First-principles data

| formula | system | theory | remark | solution energy relative to the elemental solute [eV] |
|---|---|---|---|---|
| perovskite SrIrO3 | dilute Cu solute | r²SCAN | it replaces Ir; with a chemical potential of 0.0 eV for the replaced atom | -0.45 |